Computed values

According to HSE, hydrogen incorporated on the nitrogen site in glassy Si₀.₄₂₈₆N₀.₅₇₁₄ (remark: this method failed its lab check in oxides; a learned potential made the glass) has a site-to-site spread (1σ) of the (+2/+1) transition level above the valence band maximum of 0.45 eV, a site-to-site spread (1σ) of the (+1/0) transition level above the valence band maximum of 0.51 eV and a site-to-site spread (1σ) of the (+2/0) transition level above the valence band maximum of 0.44 eV.